First-principles data

| Compound | Space group | Case | Functional | Remark | Result |
|---|---|---|---|---|---|
| MoW3S4Se4 | Pm | - | B3PW91 | - | median energy of the optical transitions 5.499 eV |
| In2AlPAs2 | P-3m1 | neutral P interstitial, 24-atom cell, from the pure elements | SevenNet-l3i5 (machine-learned potential) | - | defect formation energy 0.61 eV |
| Rb2Cu2TiS4 | P42/mcm | Zn_Cu, 1 out of 8 | PBEsol | doubtful: the moment doesn't fit the electron count, so bands are partly filled on this k-mesh | net spin moment of the cell 0.778 μB; largest spin moment on one atom 0.218 μB |
| NiZn13 | C2/m | (100) surface, 10.4 Å film | HISS | - | density of states within about 0.2 eV of the Fermi level 0.217 states/eV per atom |
| Pt7Cu | Fm-3m | Mg substituting for Pt (next to 2 Cu and 10 Pt), 1 in 28 | r2SCAN | - | density of states within about 0.4 eV of the Fermi level 1.047 states/eV per atom |
| CsRbAu2S4 | P4/m | - | r2SCAN | - | energy of formation -0.72 eV/atom |
| MgSnO2 | Pmm2 | two-dimensional crystal, 1 ML | MACE-MPA-0 (machine-learned potential) | doubtful: it includes the strain energy of another functional's geometry | energy of formation -1.87 eV/atom |
| (100) BaVNiP2 surface | I-4m2 | film thickness 3.9 Å | PBEsol | - | largest spin moment on one atom 0.977 μB |
| PtCu | Pmc21 | (110) surface, 11.4 Å film | HSE06 | - | density of states within about 0.2 eV of the Fermi level 0.452 states/eV per atom |
| (110) BaSrAl2 surface | Cmcm | film thickness 13.1 Å | PBEsol | - | work function 2.80 eV |
| Pt3TeS5 | Cm | two-dimensional crystal, 2L | OFR2 | doubtful | electron affinity 4.16 eV |
| (11-20) BaIr surface | P63/mmc | film thickness 5.3 Å | r2SCAN | - | surface energy 0.56 J/m2 |
| CoNi2 | Immm | - | MACE-MPA-0 (machine-learned potential) | - | volume 11.0 Å³/atom |
| Cd2Hg2STe3 | Pmm2 | Vac_Hg^× (next to 4 Te), 32 atoms per supercell, pure elements as reference | LDA | doubtful: it includes the strain energy of another functional's geometry | defect formation energy 1.80 eV |
| (010) CdHgS2 surface | Pmc21 | film thickness 21.5 Å | HSE06 | - | electron affinity 4.91 eV |
| Ga3AlP4 | C2221 | In_Al, 1 out of 8 | r2SCAN | - | lattice constant a 10.95 Å; lattice constant b 10.94 Å; lattice constant c 5.471 Å; mean distance from the doped site to its 4 nearest neighbours 2.508 Å; change in volume per atom 0.716 % |
| Mg4La5Al | P4/mmm | - | PBEsol | - | density of states within about 0.2 eV of the Fermi level 0.993 states/eV per atom; shear modulus (Hill average) 21.15 GPa; Young's modulus (Hill average) 53.61 GPa; elastic constant C11 49.06 GPa; elastic constant C12 33.97 GPa; elastic constant C13 32.58 GPa |
| coesite (silicon(IV) oxide) | - | Yb_Si (site 1 of 2), 1 out of 8 | PBEsol | - | net spin moment of the cell 2 μB; largest spin moment on one atom 0.935 μB |
| CuAl2-type Ta2Ni | I4/mcm | Ge_Ni, x_Ge = 25% | r2SCAN | - | lattice constant a 6.207 Å; lattice constant c 4.916 Å; mean distance from the doped site to its 10 nearest neighbours 2.641 Å; change in volume per atom 2.150 % |
| CrTi2Te4 | C2/m | - | HSE06 | doubtful | largest spin moment on one atom 3.523 μB |
| In5Ga3 | Fmmm | - | r2SCAN | - | volume 23.3 Å³/atom |
| Ba2AuO2Cl | R-3m | - | HSE06 | - | shear modulus (Hill average) 15.09 GPa; Young's modulus (Hill average) 40.67 GPa; elastic constant C11 71.63 GPa; elastic constant C12 38.91 GPa; elastic constant C13 29.06 GPa; elastic constant C33 64.86 GPa |
| Ga3Al3P4Sb2 | Cm | neutral Al vacancy (site 3 of 3), 36-atom cell | r2SCAN | - | mean outward shift of the defect site's first shell of neighbours -0.227 Å; largest shift of a host atom 0.463 Å |
| TaRh3 | - | (0001) thin film, approximately 11 Å thick, with Co on the outermost Rh sites | HSE06 | - | calculated band gap 0.00 eV |
| (100) trinickel aluminide surface | Pmmn | film thickness 8.1 Å | r2SCAN | - | surface energy 2.10 J/m2 |
| (11-20) Ca2SnTe3 surface | P-3m1 | film thickness 11.1 Å | LDA | - | electron affinity 3.61 eV |
| (001) LaPdGe2 surface | Cmcm | film thickness 6.6 Å | PET-MAD-S 1.6 (machine-learned potential) | - | surface energy 1.00 J/m2 |
| VRh | Cmmm | - | r²SCAN+SOC | - | energy of formation -0.44 eV/atom |
| (100) PtZn3 surface | I4/mmm | film thickness 3.8 Å | HSE06 | - | calculated band gap 0.00 eV |
| BaCu2In | R-3m | Vac_Ba^×, 32 atoms per supercell, pure elements as reference | SevenNet-0 (machine-learned potential) | - | defect formation energy 1.99 eV |
| SbSeCl | P21/m | two-dimensional crystal, 1 ML | rVV10 | - | mean distance to the nearest neighbour 2.813 Å; height between the outermost atoms 3.462 Å; lattice constant a 4.050 Å; lattice constant b 6.985 Å |
| manganese aluminum | Pm-3m | Hg_Al, 1 out of 16 | HSE06 | - | density of states within about 0.4 eV of the Fermi level 0.303 states/eV per atom; spin polarisation near the Fermi level -33.65 %; net spin moment of the cell 53.95 μB; largest spin moment on one atom 3.559 μB |